DFT results

Compound & Space group & System & Theory & Remark & Result \\
\hline
TiN (titanium(III) nitride) & Fm$\bar{3}$m & open step edge running parallel to [11$\bar{2}$] on Ti-terminated (111) terraces, unreconstructed, step height one layer, (7 11 9) vicinal with 13.4 Å terraces, most stable edge termination (PBEsol, chemical potentials midway between pure-element limits), minimum-coordination atom Ti with 3 neighbours, 1 extra N atom per period beyond the crystal and its terraces & r2SCAN+rVV10 on rescaled PBEsol geometries & this method missed its lab check; a single point with large forces left, so relaxing it would change the energy; run without spin, though a magnetic state lies lower; the unreconstructed terrace may be unstable against steps & step formation energy per period at chemical potentials midway between the elemental limits -1131 meV; ledge energy per unit length at the centre of the chemical potential window set by the pure elements -218.1 meV/Å; titanium-rich step-edge formation energy per repeat (μ_Ti at its pure-element value) 914 meV; nitrogen-rich step-edge formation energy per repeat (μ_N at its pure-element value) -3177 meV \\
NiSi2 & - & open step along [11-2] on the (111) surface, fluorite structure, unreconstructed, terrace ending in a whole Si-Ni-Si layer, one layer high, from the vicinal (597) surface with terraces 13.3 Å wide, second lowest-energy edge termination in PBEsol at midway chemical potentials, whose least coordinated atom is Si with 5 neighbours, with 1 more Si atom per period than the crystal and its terraces would have & RPBE on rescaled PBEsol geometries & the same calculation in r2SCAN+rVV10 missed its lab check & step formation energy per period at chemical potentials midway between the elemental limits 1033 meV; ledge energy per unit length at the centre of the chemical potential window set by the pure elements 154.1 meV/Å; nickel-rich step-edge formation energy per repeat (μ_Ni at its pure-element value) 1267 meV; silicon-rich step-edge formation energy per repeat (μ_Si at its pure-element value) 799 meV \\
WSi$_2$ (tungsten silicide) & - & [3$\bar{3}$1]-oriented step edge on the (110) face, C11b, (1×1), one-layer step, vicinal (5 4 $\bar{3}$) surface, terrace width w = 10.2 Å & RPBE on rescaled PBEsol geometries & the same calculation in r2SCAN+rVV10 missed its lab check & ledge formation energy per edge repeat unit 798 meV; ledge energy per unit length 100.7 meV/Å \\
Co (cobalt metal) & Fm$\bar{3}$m & densely packed, square-faceted A step on the (111) facet, vicinal model: unreconstructed (557), single-height steps, terrace width = 12.0 Å & PBEsol & the same calculation in r2SCAN+rVV10 missed its lab check & ledge formation energy per edge repeat unit 529 meV; ledge energy per unit length 216.0 meV/Å \\